We ran MACE-MPA-0 (machine-learned potential) on ordered GaP0.25Sb0.75 (No. 38) and found that its atomic volume is 27.5 A^3/atom.